compound & symmetry & case & theory & result \\
\hline
Cs2AgBiCl6 double perovskite & Fm-3m & - & r2SCAN meta-GGA & electron effective mass 0.38 m_0 \\
LaYAl2O6 & P4/mmm & at 20 GPa & DFT (PBEsol) & relative volume change -7.665 % \\
cadmium zinc oxide CdZn$_{2}$O$_{3}$ & P3m1 & ε$_{biax}$ = +2% in the (0001) plane & MACE-MPA-0 (machine-learned potential) & mean atomic volume 14.1 A^3/atom \\
tungsten niobium sulfide WNbS$_{4}$ & - & nanosheet & DFT (PBE) & mean nearest-neighbor separation 2.431 Å; z$_{max}$ − z$_{min}$ of the atomic positions 3.137 Å; unit-cell edge length a 3.273 Å; b-axis length 5.685 Å; average Nb-site bond length (6 nearest neighbors) 2.467 Å \\
potassium tungsten oxide KW$_{2}$O$_{4}$ & Fd-3m & at 3 gigapascals & DFT (PBEsol) & mean atomic volume 13.6 A^3/atom \\
scandium barium niobium oxide ScBa$_{2}$NbO$_{6}$ & P4/mmm & ε$_{biax}$ = +3% in the (001) plane & DFT (PBEsol) & out-of-plane strain ε$_{⊥}$ for the (001) orientation -1.672 % \\
neodymium gadolinium aluminum oxide Nd$_{3}$GdAl$_{4}$O$_{12}$ & Pm & - & PBE+U & enthalpy of formation -3.68 eV per atom \\
iron nickel silicide FeNiSi$_{2}$ & Pmn2$_{1}$ & -4.5% (001) biaxial strain, out-of-plane dimension fixed & DFT (PBEsol) & strain energy E$_{s}$ 79.72 meV/atom; avg. in-plane stress (+ = tension) -26.96 GPa \\